When AsIn6P4Sb (Pm, no. 6) is calculated with DFT (PBEsol), the energy of mixing from In3P2As and In3P2Sb in the Pmm2 structure is 0.541 meV/atom.